Simulation summary

Formula & Symmetry & Method & Result \\
\hline
LaRuH5 & Immm & r²SCAN's bands fitted to HSE06's (with spin-orbit coupling) & input bandgap (HSE06+SOC) 1.53 eV \\
Ba$_2$Bi & I4/mmm, tetragonal & r2SCAN & ρ(300 K) for 8 nm × 8 nm wire from r2SCAN 136.3 μΩ-cm \\
W$_2$O$_3$SBr$_4$ & Cm, monoclinic & HSE06 & computed minimum direct band gap 1.56 eV \\
Be$_3$TaBO$_7$ & R3m, rhombohedral & r2SCAN & volume 9.1 Å3/atom \\